Simulation summary

At the LC-ωPBE-D3(BJ)/SMD//B3LYP-D4 level, the aqueous cleavage of the Sn-O bond of Sn(OH)3-OGa(OH)2(H2O) (a cluster model of an oxide of In, Ga, Zn or Sn, such as IGZO or ITO) by OH⁻ (3 additional explicit water molecules, 1 M etchant, hydrolysis) (remark: this method missed its lab check; includes the metal's uptake of water; the metal may hold too few waters; forms with a further bridge, which can be much lower, were left out) shows a Gibbs energy change ΔG for forming the prereaction complex from the separated reactants at 25 °C of -110.1 kJ mol⁻¹, a G(TS) − ΣG(isolated reactants) for Sn–O bond cleavage at 25 °C of -64.0 kJ mol⁻¹ and a Gibbs free energy of the product complex relative to the separated reactants at 25 °C of -92.6 kJ mol⁻¹. At the harmonic transition-state theory on r2SCAN+rVV10//rev-vdW-DF2 level, the reaction Zn(C2H5)Cl* → Zn(C2H5)* + Cl* on Co(0001) (remark: the same calculation in rev-vdW-DF2 missed its lab check on barriers; no saddle, as the path falls straight to the products; a reactant or product has no intact minimum) shows a base-10 logarithm of the per-site reverse rate constant in s⁻¹ at 300 °C and unit coverages of 9.1. According to r2SCAN-D4//ωB97X-D3(BJ), the gas-phase reaction SiCl3(CH2CH2CH3) + B(OH)(OSiH3)2 → SiCl2(CH2CH2CH3)(OB(OSiH3)2) + HCl (second reactant: a molecular model of boron's hydroxyl; surface modeled: silica) (remark: not checked against measurements) has a ΔrH(298 K) of -17.2 kJ mol⁻¹. According to ωB97X-D3(BJ), the gas-phase oxidative addition Ru(tmm)(CO)2 + SiH2Cl2 → RuH(SiHCl2)(tmm)(CO)2 (tmm: trimethylenemethane) (remark: a species has a lower, rearranged form; the bond is only partly broken in the product) has a Hirshfeld partial charge on Ru in the reaction product of 0.28 e. At the PBEsol ΔSCF on r2SCAN+rVV10 geometries level, a surface Al atom (bonded to 3 O, and to C of the adsorbate; 0.6 Å above the adsorbate-free surface's top heavy atom) beside reacted AlHMe2 (split into CH3Al (on O), H (on Al) and CH3 (on Al)) on bare α-Al2O3(0001) (coverage 0.73 per nm²) (remark: its lab check passed, but had no case like this; its calibration, in a metal, may not carry over; other products may be lower) shows an Al 2p3/2 binding energy (referenced to the vacuum level of the adsorbate-free surface, calibrated to one measured line) of 77.51 eV. According to PBE0-D3(BJ), gaseous CrCl2 has a Cr-Cl internuclear separation (center-ligand) of 2.167 Å, an intrinsic atomic orbital (IAO) charge of the central Cr atom of 1.08 e and a net Bader charge on the Cr center of 1.27 e. At the PBEsol ΔSCF on HSE06 geometries level, an O atom (bonded to 1 Si at 1.64 Å and 2 Hf at 2.15 to 2.19 Å; 2.4 Å from the defect's centre; 0.2 Å into the amorphous SiO2 from the interface) at an O vacancy (charge -1; spin moment 1 μB; 0.5 Å into the monoclinic HfO2 from the interface) in a stack of monoclinic HfO2(001) on amorphous SiO2 (remark: atoms' shifts narrowly missed their lab check; one small model of the interface; the mean of any spin-split line; includes this model's interface dipole) shows an O 1s CLS vs. the average BE in the defect-free m-HfO2 interior of 0.43 eV. According to r²SCAN, a Ga atom (bonded to 4 O; 3.98 Å from the defect) at an O vacancy (charge 0; the missing O was bonded to 1 Ga and 3 Zn; nearest metals Zn at 2.1 Å, Zn at 2.1 Å, Zn at 2.5 Å, Ga at 2.6 Å and Ga at 3.1 Å) in In-Ga-Zn oxide (amorphous, 1:3:6 metal atomic ratio) (remark: such values missed their lab check; a learned potential made the glass) has a C_Q (e²qQ/h) of ⁷¹Ga of -14.8 MHz and a ηQ of 0.60. According to harmonic transition-state theory on r2SCAN+rVV10//rev-vdW-DF2, the reaction Ru(acac)2(CO)* → Ru(acac)(CO)* + acac* on Al-terminated RuAl(100) (acac: acetylacetonate) (remark: the same calculation in rev-vdW-DF2 missed its lab check on barriers; no saddle was found on the path) has a decadic logarithm of the forward rate coefficient in s⁻¹ at 200 °C of 7.7, a decadic logarithm of the forward rate coefficient in s⁻¹ at 300 °C of 8.6, a decadic logarithm of the forward rate coefficient in s⁻¹ at 400 °C of 9.3 and a base-10 logarithm of the per-site reverse rate constant in s⁻¹ at 300 °C and unit coverages of 8.9. According to LAK on r2SCAN geometries, a Zn atom (bonded to 6 O; to 5 O without the defect; 3.64 Å from the defect) at an O vacancy (charge +2; the missing O was bonded to 2 In, 1 Ga and 1 Zn; nearest metals Ga at 2.0 Å, In at 2.1 Å, In at 2.5 Å, Zn at 2.6 Å and Zn at 3.2 Å) in amorphous In-Ga-Zn oxide (In:Ga:Zn = 4:2:3) (remark: such values missed their lab check; a learned potential made the glass; the sign means little, as η is near 1) has a nuclear quadrupole coupling constant C_Q of ⁶⁷Zn of -10.9 MHz. At the optB88-vdW//r2SCAN+rVV10 level, the reaction [C6H3N3]H* + RuO4 → [C6H3N3]ORuO2(OH)* at a full inhibitor layer of benzotriazole (bound by benzotriazole → C6H4N3* + ½ H2; 5.0 per nm²) on bare TiN(100) (1.78 nm² cell) (remark: not checked against measurements) shows a ΔE, separated reactants → adsorbed products of -1.45 eV. At the LDA level, a (111) superlattice of perovskite SrTiO3 and BaZrO3 (3 and 1 cation planes in turn, stress-free, space group P1, pseudocubic axes a ≤ b ≤ c) (remark: the same calculation in r2SCAN+rVV10 missed its lab check; functionals disagree on how polar it is; the cell is polar, so this may be a frozen ferroelectric's response; omits the quantum motion that keeps real SrTiO3 non-polar) shows a frequency of the a-polarised soft phonon of 75 cm⁻¹, a soft-mode frequency along the b axis of 75 cm⁻¹, a soft TO mode frequency for E ∥ c of 92 cm⁻¹, a relative weight of the soft mode in the phonon part of the permittivity (E ∥ a) of 0.73, a ratio of the soft-mode dielectric strength to the ionic permittivity along b of 0.12 and a proportion of the ionic dielectric response along c arising from the soft phonon of 0.45. At the r²SCAN level, the point defect Ti_Si in sinoite (disilicon dinitride oxide) (charge 0, atom: Si with 1 O at 1.62 Å and 3 N at 1.72 Å, 3.2 Å from the defect) shows a net Bader charge on Si in the ground state of 3.12 e and a Bader charge difference Δq of Si (defective minus pristine crystal) of -0.01 e. According to HISS, a peroxide-type STH defect (q = +2) in a-InGaZnO (In/Ga/Zn = 5/1/3) (located within a few Å of an O atom contributing to the VBM, whose bonds were originally 2.00 Å to Zn and 2.09 and 2.14 Å to In, εF at the CBM, relative to the defect-free host) (remark: a learned potential made the glass; not checked against measurements, and a related check on crystals missed; one site in one model) has a formation energy in charge state +2 of 3.39 eV. According to ωB97X-D3(BJ), gaseous Ni(NH3)⁻ (doublet, in loosely held pieces, anion of: amminenickel) has a Hirshfeld charge on Ni of -0.86 e and a Hirshfeld spin on Ni of 1.01. According to PBEsol on HSE06 geometries, a Zn_Si-Ge_Si pair in silicon (charge +1, spin 3/2, about C3v symmetry, nucleus: Zn with 3 Si at 2.44 to 2.45 Å and 1 Ge at 2.49 Å, part of the defect and with the most spin) (remark: the ground state is unsure; probably depends on the cell's size; sensitive to the k-mesh) has an eQV_zz/h (⁶⁷Zn) of 5.22 MHz and a net spin within the atom's Voronoi cell of 0.241 electrons. According to HSE06 on r2SCAN geometries, an O atom (bonded to 1 In, 1 Ga and 2 Zn at 1.92 to 2.17 Å) in amorphous In-Ga-Zn oxide (In:Ga:Zn = 3:1:1) (defect-free, quenched sample 2) (remark: such values missed their lab check; a learned potential made the glass) has a C_Q(¹⁷O) of -2.41 MHz. At the rev-vdW-DF2 level, an ordered monolayer of the thiol C8H18S (R-SH → RS* + H*, R = octyl, H* on a surface anion) on clean (001) surface of monoclinic HfO2 (Γ = 2.53 molecules nm⁻², 2/cell) (remark: this kind of calculation missed its lab check; such tilts were far too large; includes a rearrangement of the surface) shows an average chain tilt angle with respect to the surface normal of 65.5 degrees. At the r2SCAN+rVV10 level, monoclinic (P21/c) ZrO2 with Ga on 12.5% of the cation sites and compensating vacancies on 3.12% of the O sites (clamped to the polar phase's (111) plane at -2% biaxial strain, in its own lowest orientation, one quasi-random Zr28Ga4O62 cell) (remark: the monoclinic phase is strongly distorted) shows a ⟨Z*⟩ of Ga of 3.43 e, a ⟨Z*⟩ of Zr of 5.26 e and a ⟨Z*⟩ of O of -2.60 e. According to HSE06 + Boltzmann transport with a constant mean free path, Y2Zn17 (R-3m) (structure optimized with r2SCAN) (remark: the same calculation in r2SCAN missed its lab check; the mean Hall coefficient's sign depends on the scattering that is assumed; may not be converged) has a 295 K ordinary Hall coeff. (low field, B along a, − for electrons, + for holes) of 0.544 ×10⁻¹⁰ m³/C, a normal Hall coefficient at 295 K in a weak magnetic field parallel to c (negative for n-type conduction) of 2.05 ×10⁻¹⁰ m³/C and a directionally averaged low-field Hall coefficient R0 at T = 295 K of 1.05 ×10⁻¹⁰ m³/C. According to optB88-vdW//rev-vdW-DF2, Rh(CH2CHCH2)(CO)* dissociation into Rh(CH2CHCH2)* and CO* on Rh(211) (remark: the same calculation in rev-vdW-DF2 missed its lab check; the saddle is mainly another motion than the bond's breaking) has a forward barrier Ea,fwd, referenced to the adsorbed reactant of 0.41 eV. At the RPBE//rev-vdW-DF2 level, SiH2F adsorbed on Ir(111) (remark: the same calculation in rev-vdW-DF2 missed its lab check) shows a formation energy referenced to gas-phase HF, SiH4 and H2 of -1.72 eV. According to r2SCAN+rVV10//rev-vdW-DF2, the reaction ZrCp2* → Zr(cyclo[CCHCHCHCH])(Cp)* + H* on Si-terminated ZrSi2(021) (axes c < a < b) (remark: the same calculation in rev-vdW-DF2 missed its lab check) has a forward barrier Ea,fwd, referenced to the adsorbed reactant of 0.50 eV. At the PBE0-D3(BJ)//ωB97X-D3(BJ) level, dissociative ionization of gaseous GaHF into GaH + F⁺ + 2 e⁻ by electron impact (remark: not checked against measurements) shows a thermodynamic threshold (T = 0 K) of 21.43 eV. According to ωB97M-V//ωB97X-D3(BJ), the dissociation of gaseous ZnClI⁺ into ZnCl and I⁺ (remark: not checked against measurements) has a reaction energy for dissociation at 0 K of 3.60 eV. According to ωB97M-V/SMD//B3LYP-D4, the aqueous cleavage of the Si-H bond of Si(BH3⁻)(SiH3)(OH)-H (a cluster model of silicon with boron) by HF (3 further explicit waters, etchant at 1 mol/L, associative path) (remark: this method missed its lab check) has a ΔG‡(25 °C, largest rise from reactants or any earlier minimum) of 109.4 kJ mol⁻¹, a log10 of the Eyring rate constant per bond (s⁻¹) at 25 °C and 1 M etchant of -6.4 and a log10 k_Eyring (second order, per bond, k in L mol⁻¹ s⁻¹, dilute limit, 25 °C) of -6.4. At the a collision-limit estimate on r2SCAN-D4//PBE0-D3(BJ) level, the gas-phase reaction MgCp(NMe2) → MgCp + NMe2 (remark: not checked against measurements) shows an upper-bound log10 k(p→∞) at 200 °C, with k in s⁻¹ of -8.9, an upper-bound log10 k(p→∞) at 300 °C, with k in s⁻¹ of -4.0 and an upper-bound log10 k(p→∞) at 400 °C, with k in s⁻¹ of -0.6. According to ωB97M-V//ωB97X-D3(BJ), the gas-phase dissociative ionization e⁻ + Si(NMe2)3(NEtMe) → Si(NMe2)2(NEtMe) + NMe2⁺ + 2 e⁻ (remark: not checked against measurements; a ground state's spin is unsure; the ion is taken intact, though it has a lower isomer) has a thermodynamic threshold (T = 0 K) of 13.16 eV. At the r²SCAN level, a Zn atom (bonded to 4 O; 2.93 Å from the defect) at interstitial H (charge +1; as a hydroxyl; nearest metals Zn at 2.4 Å, Ga at 2.5 Å, In at 2.8 Å, In at 2.9 Å and Zn at 2.9 Å) in InGaZnO4 with an amorphous structure (remark: such values missed their lab check; a learned potential made the glass; includes a lasting rearrangement of the glass) shows a nuclear quadrupole coupling constant C_Q of ⁶⁷Zn of 16.0 MHz and a ηQ of 0.33. According to B2GP-PLYP-D3(BJ)//ωB97X-D3(BJ), the gas-phase dissociative ionization e⁻ + TiF4(thf) → TiF3(thf) + F⁺ + 2 e⁻ (thf: tetrahydrofuran) (remark: not checked against measurements) has a thermodynamic threshold (T = 0 K) of 22.73 eV. According to rev-vdW-DF2, SiCl2N(CH3)2(ads) → SiClN(CH3)2(ads) + Cl(ads) on Si-terminated PtSi(011) (axes b < a < c) has a Si–Cl distance in the transition state, breaking bond of 3.02 Å, a ν_imag of the transition state (magnitude, slab frozen) of 96 cm⁻¹, a net adsorbate charge at the transition state from Bader analysis of -0.41 e and a ZPE correction to the forward barrier of -0.04 eV. According to LAK, LiSr2Ge3 (Fmmm) (r2SCAN structure, axes a < b < c) has an average carrier speed at the Fermi level of 3.36 ×10⁵ m/s.